Simulation summary

## tetragonal Cu6 Ge2 Y1 (space group #123), neutral Cu(Ge), calculated in a cell of 36 atoms
PBEsol results
density of states within about 0.4 eV of the Fermi level: 0.346 states/eV per atom

## monoclinic Cd1 La2 Si2 Zn1 (space group #5)
TM results
density of states within about 0.4 eV of the Fermi level: 0.638 states/eV per atom

## monoclinic Mg1 O4 Ru1 (space group #13)
r2SCAN results
density of states within about 0.4 eV of the Fermi level: 0.610 states/eV per atom

## tetragonal Au2 Ir1 Sc1 (space group #123)
PBEsol results
density of states within about 0.4 eV of the Fermi level: 0.188 states/eV per atom

## L12 AuCu3
vdW-DF-C09 results
density of states within about 0.4 eV of the Fermi level: 0.277 states/eV per atom

## Chevrel-phase KMo6S8, neutral H(i), calculated in a cell of 30 atoms
PBEsol results
density of states within about 0.4 eV of the Fermi level: 0.521 states/eV per atom

## trigonal Nb1 P1 V1 (space group #157)
HSE06 results
density of states within about 0.4 eV of the Fermi level: 0.446 states/eV per atom

## tetragonal Cu2 Ga2 Y1 (space group #129), neutral V(Ga) (5-fold site), calculated in a cell of 30 atoms
r2SCAN+SOC results
density of states within about 0.4 eV of the Fermi level: 0.480 states/eV per atom

## Sc4SnC2Se (space group P-6m2), neutral Sn-on-Se antisite, 32-atom cell
r2SCAN results
density of states within about 0.4 eV of the Fermi level: 0.268 states/eV per atom

## tetragonal B2 Ge1 V5 (space group #140), neutral B(i), calculated in a cell of 32 atoms
PBEsol results
density of states within about 0.4 eV of the Fermi level: 0.436 states/eV per atom

## GdMnSi (space group P4/nmm), Ge substituting for Si, 1 in 8
HISS results
density of states within about 0.4 eV of the Fermi level: 0.420 states/eV per atom
spin polarisation near the Fermi level: -23.38 %
net spin moment of the cell: 93.62 μB
largest spin moment on one atom: 7.374 μB

## Fe2RhNi9 (space group P4/mmm)
r2SCAN results
density of states within about 0.4 eV of the Fermi level: 0.846 states/eV per atom
spin polarisation near the Fermi level: -63.58 %
largest spin moment on one atom: 3.135 μB

## Mn2AuC (space group R-3m)
r2SCAN results
density of states within about 0.4 eV of the Fermi level: 0.383 states/eV per atom
spin polarisation near the Fermi level: -45.53 %
largest spin moment on one atom: 2.829 μB

## tetragonal Ga1 Ge3 Ni4 Sc2 (space group #115), Cd(Ga), 1 in every 4 substituted
GAM results
density of states within about 0.4 eV of the Fermi level: 0.656 states/eV per atom

## orthorhombic Al1 Y4 Zn3 (space group #47), neutral C(i), calculated in a cell of 32 atoms
HSEsol results
density of states within about 0.4 eV of the Fermi level: 0.586 states/eV per atom

## monoclinic Al1 Sb2 Ti8 (space group #12)
MS-PBEl results
density of states within about 0.4 eV of the Fermi level: 1.016 states/eV per atom

## BaPd4BiP2 (space group P4/mmm), neutral P vacancy, 32-atom cell
HSE06 results
density of states within about 0.4 eV of the Fermi level: 0.473 states/eV per atom

## tetragonal Ag1 Ba2 Pt3 Sn4 (space group #115)
r2SCAN+SOC results
density of states within about 0.4 eV of the Fermi level: 0.472 states/eV per atom

## tetragonal In1 Sc1 Y1 Zn1 (space group #131)
PBEsol results
density of states within about 0.4 eV of the Fermi level: 0.721 states/eV per atom
shear modulus (Hill average): 35.56 GPa
Young's modulus (Hill average): 91.38 GPa
elastic constant C11: 135.6 GPa
elastic constant C12: 15.86 GPa
elastic constant C13: 60.73 GPa

## monoclinic Cu5 Si1 (space group #8), Ge(Si), 1 in every 6 substituted
r2SCAN results
density of states within about 0.4 eV of the Fermi level: 0.281 states/eV per atom

## monoclinic Ga5 N2 P2 Sb1 (space group #8), neutral V(P) (site 2 of 2), calculated in a cell of 30 atoms
r2SCAN results
density of states within about 0.4 eV of the Fermi level: 0.150 states/eV per atom

## Cu3AsS4 (space group I-42m), In substituting for Cu (site 1 of 2), 1 in 12
r2SCAN results
density of states within about 0.4 eV of the Fermi level: 0.278 states/eV per atom

## Ta2Nb2Pt5 (space group Immm)
r2SCAN results
density of states within about 0.4 eV of the Fermi level: 0.871 states/eV per atom
energy of mixing from Ta4Pt5 and Nb4Pt5 in the I4/mmm structure: -1.547 meV/atom

## C54 TiSi2 (space group Fddd), Ni substituting for Ti, 1 in 12
HSE06 results
density of states within about 0.4 eV of the Fermi level: 0.271 states/eV per atom